compound	space group	method	result
YCdZn	P-62m	r2SCAN	interband part of Im ε(ω) at a photon energy of 3 eV 8.8; interband part of Im ε(ω) at a photon energy of 5 eV 6.4
C18H8Cl2F3N5O2	P-1	r2SCAN+rVV10	nitrogen 2p occupation number per atom 3.0; occupied N 2p band centre relative to the VBM -4.50 eV; chlorine 3p occupation number per atom 5.0; occupied Cl 3p band centre relative to the VBM -3.11 eV; fluorine 2p occupation number per atom 5.2; occupied F 2p band centre relative to the VBM -5.97 eV
RbGe	I41/acd	r2SCAN+SOC	band gap E_g including spin-orbit coupling (r2SCAN) 1.30 eV
Zr4PtCu	Cmmm	r2SCAN	unscreened Drude plasma frequency ħω_p 3.53 eV; lowest principal unscreened plasma frequency 3.37 eV; first (lowest) plasmon energy 14.98 eV; negative of the ratio of the real to the imaginary part of the permittivity at 633 nm 0.18; solar absorptance α_s (opaque) 38 %; visible light transmission (VLT) through a 10 nm film 18 %
MgCoGa	Pmmm	r2SCAN	atomic volume 16 Å^3/atom
Ag6S2F3	P-1	r2SCAN	first-neighbor distance r(Ag–F) 2.14 Å; first-neighbor distance r(Ag–S) 2.40 Å
RhPt5Zn4	P4/mmm	r2SCAN	average interband contribution to Im(ε) in the 800–2500 nm range 44
La5Au2Sn	I4/mcm	r2SCAN	N(E_F) including spin-orbit coupling 0.86 per eV per atom
Ca6AgAu3	P21/m	r2SCAN	DOS at E_F 0.66 per eV per atom
ordered BaTe0.5S0.5	Pmmn	r2SCAN+SOC	VB spin splitting 0.00 meV; k-linear spin-splitting coefficient of the valence band 0.00 eV Å; conduction band spin-splitting energy 0.00 meV; coefficient α of the linear-in-k spin splitting in the conduction band 0.00 eV Å
Ca2Ni6BP	R-3m	r2SCAN	Ca 3d projected DOS at the Fermi level (states/eV per Ca atom) 0.20; Ni 3d projected DOS at the Fermi level (states/eV per Ni atom) 0.69; B 2p projected DOS at the Fermi level (states/eV per B atom) 0.22; P 3p projected DOS at the Fermi level (states/eV per P atom) 0.45
CaRh2Al3	Cmcm	r2SCAN	L* (CIELAB colour) 78; CIE 1976 a* coordinate -1; CIELAB b* 14; CIELAB chroma C* 14
Lu2GeI2	R-3m	r2SCAN+rVV10	m_h* (ab plane) 0.52 m_e; effective mass of holes in the c direction 9.2 m_e
chalcopyrite BeGeP2	-	r2SCAN	average QTAIM atomic volume of Be 2.3 Å^3; average QTAIM atomic volume of Ge 16.1 Å^3; average QTAIM atomic volume of P 25.7 Å^3
RaYCuSe3	Cmcm	r2SCAN+rVV10	electron effective mass for density of states calculations 0.58 m_e; conduction-band effective DOS at room temperature 1.1e+19 cm^-3; energy of the next conduction band above the lowest one 0.47 eV; hole effective mass 0.75 m_e; density-of-states mass m_d* for holes 0.84 m_e; effective density of states at the valence band edge at room temperature 1.9e+19 cm^-3
Rb2KInH6	Fm-3m	HSE06	calculated band-gap energy 2.9 eV
Ni9Ga2Al	P4/mmm	r2SCAN+SOC	magnetocrystalline anisotropy constant -0.0060 MJ/m³; magnetocrystalline anisotropy (MCA) -0.0005 meV per magnetic atom; spin-only saturation magnetization μ₀M_s 0.25 T
ordered AgGa0.25Al1.75	P-3m1	r2SCAN	interband part of Im ε(ω) at a photon energy of 0.5 eV 171; interband part of Im ε(ω) at a photon energy of 0.75 eV 107; interband part of Im ε(ω) at a photon energy of 1 eV 67; interband part of Im ε(ω) at a photon energy of 1.25 eV 41; interband part of Im ε(ω) at a photon energy of 1.5 eV 44; interband part of Im ε(ω) at a photon energy of 2 eV 23
CaPt4Bi12	Im-3	r2SCAN+rVV10	interband part of Im ε(ω) at a photon energy of 3 eV 13; interband part of Im ε(ω) at a photon energy of 5 eV 6.1
Hf2RhGe2	P4/mbm	r2SCAN	plasma frequency 2.18 eV; r.m.s. Fermi speed 2.85 ×10⁵ m/s; ρ_0 × λ 32.8 ×10⁻¹⁶ Ω m²; lowest Drude plasma frequency 1.40 eV; ħω_p (max) 3.22 eV; ρ × λ (best axis) 15.3 ×10⁻¹⁶ Ω m²
Y2Ag2GeSi	P-6m2	r2SCAN	ρλ product along the least favorable axis 107 ×10⁻¹⁶ Ω m²
C20H12N2O8	P-1	r2SCAN+rVV10	enthalpy of formation -0.2 eV per atom
PuMoF6	C2/m	HSE06	highest Pu on-site moment magnitude within atom-centered spheres 4.50 μ_B; highest Mo on-site moment magnitude within atom-centered spheres 1.71 μ_B
FrAlPo2	C2/c	r2SCAN+rVV10	first-neighbor distance r(Al–Po) 2.73 Å; first-neighbor distance r(Fr–Po) 4.06 Å
Sc3Pt2Ga3	P-62m	r2SCAN	absorption cross section per unit volume of a small sphere in water from 400 to 700 nm 18 μm²/μm³; absorption cross section per unit volume of a small sphere in water from 700 to 1350 nm 3.6 μm²/μm³
Rb3CdBr5	I4/mcm	r2SCAN+rVV10 shifted to the HSE06 gap	threshold energy for direct absorption of 1 per micrometer 4.28 eV; calculated E_onset − E_g 0.18 eV; threshold energy for direct absorption of 10 per micrometer 5.21 eV; direct-transition absorption coefficient α(589 nm) 0.00 per μm; limiting efficiency of a 0.5-micrometre-thick solar cell based on the direct absorption spectrum 0.0 %
ErMnNi4	F-43m	r2SCAN	interband part of Im ε(ω) at a photon energy of 3 eV 10; interband part of Im ε(ω) at a photon energy of 5 eV 7.4
CsGaAl2Cl8	R-3	r2SCAN+rVV10	electron effective mass for density of states calculations 0.74 m_e; conduction-band effective DOS at room temperature 1.6e+19 cm^-3; energy of the next conduction band above the lowest one 0.38 eV; hole effective mass 7.4 m_e; density-of-states mass m_d* for holes 14 m_e; effective density of states at the valence band edge at room temperature 1.3e+21 cm^-3
ordered Sn0.75Ge0.25S	Pm	r2SCAN+rVV10	conduction-band effective mass 0.33 m_e
Sc2PtCuAl4	Amm2	r2SCAN	interband part of Im ε(ω) at a photon energy of 0.5 eV 28; interband part of Im ε(ω) at a photon energy of 0.75 eV 27; interband part of Im ε(ω) at a photon energy of 1 eV 32; interband part of Im ε(ω) at a photon energy of 1.25 eV 36; interband part of Im ε(ω) at a photon energy of 1.5 eV 33; interband part of Im ε(ω) at a photon energy of 2 eV 22
Sr2Pt4Ge3As	P-4m2	r2SCAN	platinum 5d occupation number per atom 9.0; DOS-weighted average of E − E_F over occupied Pt 5d states -3.75 eV; germanium 4s occupation number per atom 1.6; DOS-weighted average of E − E_F over occupied Ge 4s states -9.03 eV; germanium 4p occupation number per atom 3.0; DOS-weighted average of E − E_F over occupied Ge 4p states -3.75 eV
Sr7Br2Cl12	P-6	r2SCAN+SOC	VB spin splitting 0.00 meV; conduction band spin-splitting energy 0.00 meV